Computed values

Compound & Symmetry & Case & Method & Remark & Result \\
\hline
nickel tantalate (NiTa$_2$O$_6$) & P4$_2$/mnm & vanadium incorporated on the tantalum sublattice, 1/8 substitution & LDA & doubtful: it includes the strain energy of another functional's geometry & substitutional energy 2.26 eV \\
YGe$_2$TaO$_8$ & I$\bar{4}$m2 & sulfur incorporated on the oxygen sublattice (S$_{\mathrm{O}}$) (site 1 of 2), dopant: S, 3.12% & r2SCAN & - & photon energy at which the absorption coefficient reaches 10 μm⁻¹ 4.401 eV; reflectance R at λ = 589 nm 13.27 %; n(589 nm) 2.146; imaginary refractive index (589 nm) 0.000; n(193 nm) 2.268; imaginary refractive index (193 nm) 0.905 \\
Nb$_3$Hg$_2$ & I4/mmm & - & BEEF-vdW & - & near-Fermi-level density of states (DOS, window half-width ≈ 0.4 eV) 0.743 states/eV per atom \\
Ag$_7$Al & C2/m & neutral vacancy on the silver sublattice (V$_{\mathrm{Ag}}$) (next to 12 Ag), simulation box of 32 atoms & r2SCAN+D3(BJ) & - & near-Fermi-level density of states (DOS, window half-width ≈ 0.4 eV) 0.281 states/eV per atom \\
Co$_2$Al$_5$ & P6$_3$/mmc & - & r2SCAN+rVV10 & - & near-Fermi-level density of states (DOS, window half-width ≈ 0.4 eV) 0.255 states/eV per atom \\
BaB$_2$PbO$_6$ & R$\bar{3}$ & hydrogen incorporated on the oxygen sublattice (H$_{\mathrm{O}}$), 1/24 substitution & r2SCAN+rVV10 & - & total spin moment m$_s$ of the cell 1 μ_B; maximum spin magnetic moment on a single atom 0.170 μ_B \\
WCoPt2 & I4/mmm & - & r2SCAN+rVV10 & doubtful: it includes the strain energy of another functional's geometry & formation energy per atom -0.15 eV per atom \\
Ruddlesden-Popper Ba2ZrO4 & I4/mmm & Hf substituting for Ba, 1 in 10 & optB88-vdW & doubtful: it includes the strain energy of another functional's geometry & substitutional energy 3.10 eV \\
(100)-oriented La$_3$Co$_2$Si$_2$N$_3$ surface & I4/mmm & t$_{film}$ = 5.7 Å & PBEsol & - & theoretical E$_{gap}$ 0.00 eV \\
tetragonal Heusler MnRh$_2$Sb & - & - & r2SCAN & - & near-Fermi-level density of states (DOS, window half-width ≈ 0.4 eV) 0.366 states/eV per atom; spin polarization near the Fermi level 10.75 %; maximum spin magnetic moment on a single atom 4.057 μ_B \\
fergusonite lutetium niobate & C2/c & gadolinium incorporated on the lutetium sublattice (Gd$_{\mathrm{Lu}}$), 1/4 substitution & r2SCAN & - & total spin moment m$_s$ of the cell 7 μ_B; maximum spin magnetic moment on a single atom 6.871 μ_B \\
(100)-oriented La$_4$CoBi$_2$ surface & I4/mmm & t$_{film}$ = 5.0 Å & HSE06 & - & theoretical E$_{gap}$ 0.00 eV \\
WAl$_{12}$ & Im$\bar{3}$ & lanthanum incorporated on the tungsten sublattice (La$_{\mathrm{W}}$), 1/4 substitution & PBEsol & - & near-Fermi-level density of states (DOS, window half-width ≈ 0.4 eV) 0.410 states/eV per atom \\
Rb$_3$RhH$_6$ & Fm$\bar{3}$m & - & PET-OMat-S+D3(BJ) (machine-learned potential) & - & G$_H$ 16.57 GPa; Young's modulus (Voigt–Reuss–Hill average) 41.06 GPa; elastic modulus C$_{11}$ 54.91 GPa; elastic modulus C$_{12}$ 11.88 GPa; elastic modulus C$_{44}$ 13.90 GPa; ν$_H$ 0.239 \\
ordered LaPd$_2$Ge$_{1.5}$Si$_{0.5}$ & P$\bar{4}$m2 & neutral vacancy on the palladium sublattice (V$_{\mathrm{Pd}}$) (site 1 of 3), relative to the pure elements, supercell of 30 atoms & PET-OMAD-S (machine-learned potential) & - & formation enthalpy 1.66 eV \\
LaRh$_2$B$_2$N & I4/mmm & neutral boron antisite on the rhodium site (B$_{\mathrm{Rh}}$), simulation box of 30 atoms & PBEsol & - & near-Fermi-level density of states (DOS, window half-width ≈ 0.4 eV) 0.253 states/eV per atom \\
TlFeBr$_4$ & Pnna & - & HISS & not the ground state & theoretical E$_{gap}$ 3.43 eV \\
(001)-oriented Nb$_6$Mo$_5$Al surface & Immm & t$_{film}$ = 6.8 Å & PBEsol & - & E$_{vac}$ − E$_F$ 4.89 eV \\
Nb$_2$MoSi$_2$ & P4/mbm & chromium incorporated on the molybdenum sublattice (Cr$_{\mathrm{Mo}}$), 1/6 substitution & PBEsol+SOC & - & near-Fermi-level density of states (DOS, window half-width ≈ 0.4 eV) 0.658 states/eV per atom; maximum spin magnetic moment on a single atom 1.804 μ_B; largest orbital moment magnitude on any atom 0.013 μ_B \\
manganese aluminum boride MAB phase & - & magnesium incorporated on the aluminum sublattice (Mg$_{\mathrm{Al}}$), 1/5 substitution & r2SCAN & - & near-Fermi-level density of states (DOS, window half-width ≈ 0.4 eV) 0.347 states/eV per atom; spin polarization near the Fermi level 25.28 %; total spin moment m$_s$ of the cell 3.973 μ_B; maximum spin magnetic moment on a single atom 0.986 μ_B \\
ordered InSb$_2$Te$_{0.5}$Se$_{3.5}$ & Pm & - & LDA & - & near-Fermi-level density of states (DOS, window half-width ≈ 0.4 eV) 0.373 states/eV per atom \\
MgCr2Te4 & Fd-3m & neutral Cu interstitial, 28-atom cell, from the pure elements & r2SCAN & - & formation enthalpy 0.81 eV \\
BaMgAg & Pnma & (001) surface, 13.5 Å film & r2SCAN & - & E$_{surf}$ 0.55 J/m² \\
SrCaNF & R3m & - & HSE06 & - & theoretical E$_g$^dir 2.921 eV \\
Hf$_2$ScPt$_2$Ag$_3$ & Amm2 & - & PBEsol & - & average volume per atom 18.4 A^3/atom \\
Ti$_2$AlO$_5$ & Cmcm & - & LDA & doubtful: it includes the strain energy of another functional's geometry & formation energy per atom -3.42 eV per atom \\
AuSn$_3$Sb$_2$ & I4/mmm & germanium incorporated on the tin sublattice (Ge$_{\mathrm{Sn}}$) (next to 4 Au and 2 Sb), 1/15 substitution & r2SCAN+SOC & - & near-Fermi-level density of states (DOS, window half-width ≈ 0.4 eV) 0.432 states/eV per atom \\
V$_5$Mn$_6$Si & Cmmm & - & PET-OMat-S (machine-learned potential) & without LO-TO splitting & highest optical phonon frequency at Γ 368 cm^-1 \\
(10$\bar{1}$0)-oriented ZrNi$_3$Ge$_2$ surface & P6$_3$/mmc & t$_{film}$ = 3.4 Å & MACE-MPA-0 (machine-learned potential) & - & E$_{surf}$ 1.55 J/m² \\
Sr3Bi2S4Te2 & R-3m & Cs substituting for Sr (site 2 of 2), 1 in 9 & PBEsol & doubtful: the moment doesn't fit the electron count, so bands are partly filled on this k-mesh & total spin moment m$_s$ of the cell 0.565 μ_B; maximum spin magnetic moment on a single atom 0.224 μ_B \\
Ti4Cu2O & Fd-3m & Fe substituting for Ti (6-fold site), 1 in 16 & PBEsol & - & near-Fermi-level density of states (DOS, window half-width ≈ 0.4 eV) 0.928 states/eV per atom; spin polarization near the Fermi level -4.79 %; total spin moment m$_s$ of the cell 0.101 μ_B; maximum spin magnetic moment on a single atom 2.148 μ_B \\
Mg$_6$GeO$_8$ & Fm$\bar{3}$m & - & rigid-ion Morse (force field) & - & aggregate compressional wave velocity V$_P$ 8.327 km s⁻¹; v$_t$ (polycrystal) 4.774 km s⁻¹; Debye temperature from elastic constants 729.2 K \\